Computed values

UMn4P2 [P42/mnm, no. 136], (001) slab, 5.4 Å thin film by LDA (remark: doubtful) -> magnetization M 0.76 μB per atom
Pd2Co2Ni2Ge3 [Amm2, no. 38] by r2SCAN -> magnetization M 0.28 μB per atom